DFT results

Compound; Space group; Case; Method; Result
Pd3Cd; P63/mmc; -; optB86b-vdW; formation energy -0.24 eV per atom
LaPtGa2Al(1 0 0) surface; Imm2, No. 44; t_film = 8.5 Å; BEEF-vdW; work function 4.03 eV